Simulation summary

* rhombohedral K8HI4Cl3 (R-3m, rhombohedral): r2SCAN+rVV10 magnitude of the Cl quadrupole coupling constant 2.69 MHz, highest-frequency Cl NQR line 1.36 MHz
* La3IrGa (P-1): DFT-r2SCAN elastic constant C44 20.6 GPa, elastic constant C55 11.0 GPa, elastic constant C66 9.0 GPa, elastic constant C14 2.0 GPa, elastic constant C15 7.5 GPa, elastic constant C16 7.8 GPa
* grossite (calcium dialuminate): DFT-r2SCAN 3p orbital population per Al atom (occupied states) 0.7, VBM-referenced center of mass of the occupied Al 3p partial DOS -3.49 eV, 2p orbital population per O atom (occupied states) 5.3, VBM-referenced center of mass of the occupied O 2p partial DOS -2.48 eV
* Na5UO2(HSO4)(SO4)3·H2O (P-1): DFT-r2SCAN ΔHf -1.9 eV/atom
* tetragonal V4Rh5Pt4 (I4/m, tetragonal): DFT-r2SCAN DOS(EF) 0.81 per eV per atom
* tetragonal DyCo2Si2 (I4/mmm, tetragonal): DFT-r2SCAN Vzz(Co) -3.79 ×10²¹ V/m², electric field gradient asymmetry η at the cobalt nucleus 0.00, magnitude of the Co quadrupole coupling constant 38.5 MHz, highest-frequency Co NQR line 8.25 MHz, Vzz(Si) 2.08 ×10²¹ V/m², electric field gradient asymmetry η at the silicon nucleus 0.00
* PbSe (P63mc): r2SCAN+rVV10 ΔHf -0.6 eV/atom [measured: PbSe (Fm-3m): formation enthalpy = -102.9 kJ/mol, or -0.5332 eV/atom (298 K)]
* orthorhombic CaBi2O(BO3)2 (Pnma, orthorhombic): r2SCAN+rVV10 valence band DOS mass 0.95 m₀, VB effective density of states at room temperature 2.3e+19 cm⁻³, energy separation between the two highest valence bands 0.12 eV
* tetragonal TaNiRhGa (I-4m2, tetragonal): DFT-r2SCAN tantalum site moment 0.14 Bohr magnetons, nickel site moment 0.60 Bohr magnetons, rhodium site moment 0.21 Bohr magnetons, gallium site moment 0.04 Bohr magnetons
* monoclinic Rb3Tb2DyO6 (C2/m, monoclinic): DFT-r2SCAN mean Bader effective charge QB of Rb 0.81 e, mean Bader effective charge QB of Tb 2.12 e, mean Bader effective charge QB of Dy 2.12 e, mean Bader effective charge QB of O -1.46 e
* rhombohedral LaAgAl2 (R-3m, rhombohedral): DFT-r2SCAN incompressibility 78 GPa
* Sr2Pt3CuSb4 (P-4m2): DFT-r2SCAN computed band gap 0.0 eV
* orthorhombic Er3Pt (Pnma, orthorhombic): DFT-r2SCAN NN Er–Pt separation 2.76 Å
* NiCuAu2 (Cmmm): DFT-r2SCAN N(EF) including spin-orbit coupling 0.33 per eV per atom
* SrCaW2O8 (I-4m2): DFT-r2SCAN ab-plane effective electron mass 1.3 m₀, effective mass of electrons along the crystallographic c axis 1.1 m₀
* tetragonal Ni4AgZn5 (P4/mmm, tetragonal): DFT-r2SCAN average volume of nickel atoms by Bader partitioning 12.1 Å^3, average volume of silver atoms by Bader partitioning 16.9 Å^3, average volume of zinc atoms by Bader partitioning 11.6 Å^3